Calculated properties

## zircon-type CrGdO₄, element: Cr
PBEsol+U+V (U and V by linear response) results
highest PBEsol+U+V on-site magnetic moment: 6.83 μB

## AsO₄V (Pnma), element: V
PBEsol+U+V (U and V by linear response) results
highest PBEsol+U+V on-site magnetic moment: 1.51 μB